First-principles data

Within PBEsol, the band of the umbrella of SiH3 bonded to Si (2 modes per cell) at the reacting site after the step Si2H6(g) → SiH3* + SiH3* (at two neighbouring top atoms (bare Si and bare Si)) on Si(111) surface with all other sites capped by H (1.2 nm² surface cell) (remark: not checked against measurements; the product may have lower forms) is found to have an infrared intensity (per cell, field normal to the surface) of 140 km/mol. the gas-phase dissociation W(CO)4(PMe3) → W(CO)3(PMe3) + CO was studied in r2SCAN-D4//ωB97X-D3(BJ) (remark: not checked against measurements), where its bond dissociation energy at 0 K equals 2.17 eV. Within r2SCAN, a Cd-on-Ga substitution adjacent to a Cd-on-Ga substitution (Cd_Ga–Cd_Ga) in GaN (total spin moment of 2 μB in the 0 charge state and 1 μB in the -1 charge state) is found to have a mass-weighted displacement ΔQ between the charge states (0/-1) of 0.50 amu^½ Å and a largest displacement of an atom between the charge states (0/-1) of 0.03 Å. the reaction cyclo[C(CH2)CHCHCHCH]* + O* → cyclo[C(CH)CHCHCHCH]* + OH* on Rh(100) was studied in RPBE//rev-vdW-DF2, where its activation barrier from the separately adsorbed reactants equals 1.53 eV. Within RPBE//rev-vdW-DF2, the reaction TiI4(g) + 4 SiH3Cl(g) → TiSi2(s) + 2 SiCl2(g) + 6 H2(g) + 2 I2(g) (remark: this method missed its lab check, putting depositions too far uphill) is found to have an electronic reaction energy of 5.51 eV, a reaction free energy with each gas at 1 bar (200 °C) of 2.51 eV, a reaction free energy with each gas at 1 bar (300 °C) of 1.95 eV and a reaction free energy with each gas at 1 bar (400 °C) of 1.39 eV. Within PBE0-D3(BJ)//ωB97X-D3(BJ), the gas-phase oxidative addition Rh(C2H4)Cp + HF → RhH(C2H4)CpF (remark: the same calculation in ωB97M-V missed its lab check on transition metals' reaction enthalpies) is found to have a reaction enthalpy at 298 K of -45.6 kJ/mol. Within r2SCAN+rVV10, the reaction Ge-H* + ZrCp(NMe2)3 → Ge-NMe2* + ZrH(C5H5)(NMe2)2 (ligand's swap with surface hydrogen) on H-terminated Ge(100)-(2×1) with one H per dimer atom (1.28 nm² supercell) is found to have a zero-point correction to the activation barrier (from the adsorbed state) of -0.01 eV, a zero-point correction to the transition-state energy (relative to the separated reactants) of 0.01 eV, a zero-point correction to the adsorption energy before reaction of 0.02 eV and a zero-point correction to the reaction energy (from the separated reactants to the separated products) of 0.00 eV. Within transition-state theory on r2SCAN+rVV10, the etch step (*O)3Si(OH) + H2O(g) + H2O(g) → (*O)2Si(OH)2 + *OH + H2O(g) (H2O breaking the Si-O back bond, with a second H2O as the proton's relay) on low quartz SiO2(10-10) with 7.6 vicinal silanols per square nanometre (cell area 1.31 nm²) (remark: this method missed its lab check on barriers; a lower path may exist; the products lie above the transition state) is found to have a log10 of the rate constant of crossing the barrier in s⁻¹ (from the adsorbed state, 25 °C) of -26.7, a log10 of the rate constant of crossing the barrier in s⁻¹ (from the adsorbed state, 250 °C) of -10.0 and a log10 of the rate constant of crossing the barrier in s⁻¹ (from the adsorbed state, 600 °C) of -1.0. Within HSE06 on r2SCAN geometries, an O atom (bonded to 3 Ga; 3.61 Å from the defect) at an O vacancy (charge 0; the missing O was bonded to 3 Ga; nearest metals Ga at 1.4 Å, Ga at 1.6 Å, Ga at 2.0 Å, Ga at 2.8 Å and Zn at 3.1 Å) in a-GaZnO (Ga:Zn = 5:1) (remark: such values missed their lab check; a learned potential made the glass) is found to have a quadrupole coupling C_Q of ¹⁷O of 4.51 MHz. A Sn-on-Hf substitution adjacent to a S-on-O substitution (Sn_Hf–S_O) in monoclinic HfO2 (space group P2_1/c, monoclinic) (charge -1, spin 1/2, on the O site with 3 Hf at a mean 2.08 Å, about C1 symmetry, nucleus: Sn with 4 O at 2.04 to 2.27 Å and 1 S at 2.38 Å, part of the defect and with the most spin) was studied in HSE06 (remark: this charge is never the stable one), where its net spin on the atom (in its Voronoi cell) equals 0.355 electrons, its net s spin on the atom (in its PAW sphere) equals 0.444 electrons, its net p spin on the atom (in its PAW sphere) equals 0.033 electrons, its net d spin on the atom (in its PAW sphere) equals 0.001 electrons and its net f spin on the atom (in its PAW sphere) equals 0.004 electrons. Within r2SCAN ΔSCF on r2SCAN+rVV10 geometries, a C atom (in a molecule with no bond to the surface; bonded to 2 H, C and Si) of intact adsorbed (3-aminopropyl)triethoxysilane on β-Si3N4(0001) termination carrying 6.0 NH2 + 6.0 NH per nm² (surface coverage 0.67 nm⁻²) (remark: not checked against measurements) is found to have a core-level C 1s binding-energy shift (relative to C bonded to 2 H, C and Si in gaseous APTES) of -0.68 eV, an initial-state part of the C 1s shift (relative to C bonded to 2 H, C and Si in gaseous APTES) of 0.15 eV and a final-state (screening) part of the C 1s shift (relative to C bonded to 2 H, C and Si in gaseous APTES) of -0.83 eV. A Cl atom (in AlClHO; bonded to Al; accepting an H bond from O) of the adsorbed product of the step O-AlMeCl* + H2O → O-AlCl(OH)* + CH4 (earlier: AlMe2Cl monomer binds at O-H and loses Me as CH4) on hydroxylated hexagonal La2O3(0001), with 10.0 OH per nm² (coverage 0.83 per nm²) was studied in PBEsol ΔSCF on r2SCAN+rVV10 geometries (remark: its lab check passed, but had no case like this; one of several forms of this termination; the surface is metastable, as it has a lower form; the product may have lower forms; a little less sure, as it converged slowly), where its core-level Cl 2p3/2 binding energy (from the vacuum level of the adsorbate-free surface, calibrated to one measured line) equals 202.97 eV. an extra Rh atom in hydrogenated amorphous carbon (a-C:H) with 36% H (charge +1, mean over cells' lowest sites) was studied in r2SCAN (remark: the glass is a bond-switching model), where its Bader charge of Rh equals 0.45 e and its net spin moment equals 1 μB. Within r2SCAN, interstitial Mn in α-Al2O3 (space group R-3c) (in the lowest form on its migration path) (remark: a rival form or path lies close; not checked against measurements) is found to have a relaxation volume (charge +1, Fermi level at the valence band top) of 10.2 Å³ and a relaxation volume (charge +1, Fermi level at the conduction band bottom) of 18.2 Å³. a freestanding Ga2O3 membrane with (001) faces and 6 cation layers, taken from the β polymorph (C2/m) (Miller-indexed on a 12.2 × 3.0 × 5.8 Å cell, 2×1 surface supercell, 1 × (1 O → 2 Cl) on each face per 37 Å² cell) was studied in r2SCAN+rVV10 (remark: not checked against measurements), where its change from the bulk in the spacing between cation layers 1 and 2 (counted from the surface, mean of both faces) equals 7.6 % and its change from the bulk in the spacing between cation layers 2 and 3 (counted from the surface, mean of both faces) equals 0.4 %. CCF2_ads on iridium (100) was studied in r2SCAN+rVV10//rev-vdW-DF2 (remark: the same calculation in rev-vdW-DF2 missed its lab check), where its formation energy (against CH4(g), HF(g) and H2(g)) equals 2.97 eV. RuSi (space group Pm-3m, cubic) (shear plane (110), shear direction [001], remaining stresses zero) was studied in PBEsol (remark: the same calculation in r2SCAN missed its lab check; in r2SCAN an instability sets in before the peak), where its ideal shear strength (first peak of the true stress) equals 17.2 GPa. Within r2SCAN, P on Se's site in MgZn7Se8 (space group F-43m) (an ordered alloy, on the 16e site with 3 Zn + 1 Mg neighbours at a mean 2.47 Å) is found to have a distance from the P atom to its nearest neighbour, Zn (charge 0) of 2.31 Å and a displacement of the P atom from the lattice site (charge 0) of 0.14 Å. An O atom (bonded to 3 Ga; 2.80 Å from the defect) at an O vacancy holding two H (charge 0; as two H on metals; the missing O was bonded to 1 In and 2 Ga; nearest metals Ga at 1.8 Å, In at 2.2 Å, Ga at 2.4 Å, Ga at 3.4 Å and Ga at 3.8 Å) in amorphous InGaZnO_x (In/Ga/Zn molar ratio 2/3/1) was studied in r2SCAN (remark: such values missed their lab check; a learned potential made the glass), where its quadrupole coupling C_Q of ¹⁷O equals 5.61 MHz and its field-gradient asymmetry η equals 0.12. Within r2SCAN+rVV10, Mg2 cluster adsorbed on clean GaAs(110) (most favorable stacked or standing-up configuration) is found to have a shortest Mg-Mg distance within the cluster of 3.05 Å, a shortest distance to a surface Ga atom of 2.62 Å, a net Bader charge on the cluster of 1.38 e, a net Hirshfeld spin moment on the cluster of 0.0 μB and an adhesion energy against the free cluster frozen in this shape (positive if bound) of 2.03 eV. H at an interstitial site adjacent to a Cl-on-O substitution (H_i–Cl_O) in m-ZrO2 (charge -1, spin 1/2, on the O site with 3 Zr at a mean 2.09 Å, about C1 symmetry, nucleus: Zr with 7 O at 2.05 to 2.28 Å, 3.17 Å from the atom with the most spin) was studied in r2SCAN on HSE06 geometries (remark: not checked against measurements), where its quadrupole coupling eQVzz/h of ⁹¹Zr equals -9.05 MHz. Within HSE06, a Pt-on-Ga substitution (Pt_Ga) in GaSb (remark: an unsure finite-size correction) is found to have a zero phonon line (electron capture at charge 0) of 0.55 eV, a relaxation energy (electron capture at charge 0) of 0.16 eV, a mean phonon energy (electron capture at charge 0) of 16 meV, a lower bound on the Huang Rhys factor (electron capture at charge 0) of 9.6, a classical barrier to nonradiative capture (electron capture at charge 0) of 0.25 eV and an emission peak if radiative (electron capture at charge 0) of 0.39 eV. A Mg-on-Si substitution adjacent to a B-on-C substitution (Mg_Si–B_C) in 4H-SiC (4H polytype, charge -2, spin 1/2, on the quasi-cubic site of C and the quasi-cubic site of Si, about C3v symmetry, nucleus: Mg with 3 C at 2.07 Å and 1 B at 2.21 Å, part of the defect, 2.21 Å from the atom with the most spin) was studied in r2SCAN on HSE06 geometries (remark: the isotropic part lacks core polarization), where its isotropic ²⁵Mg hyperfine coupling a equals -15.1 MHz and its axial ²⁵Mg hyperfine coupling b (A∥ = a + 2b) equals -4.76 MHz. the reaction Ru(cod)(CO)3* → Ru(CO)3* + cod* on Ru(0001) precovered with 7.5 O per nm² (1.59 nm² cell, cod: 1,5-cyclooctadiene) was studied in harmonic transition-state theory on r2SCAN+rVV10//rev-vdW-DF2 (remark: the same calculation in rev-vdW-DF2 missed its lab check on clean surfaces' barriers; a ligand is bound by another atom than usual; the barrier may be far too high, as the path may not begin at the reactant's lowest pose; only an estimate, as no saddle converged; may be too fast, as any rise to the separated fragments isn't counted), where its log10 of the forward rate constant in s⁻¹ (200 °C) equals -7.9, its log10 of the forward rate constant in s⁻¹ (300 °C) equals -3.4 and its log10 of the forward rate constant in s⁻¹ (400 °C) equals -0.3.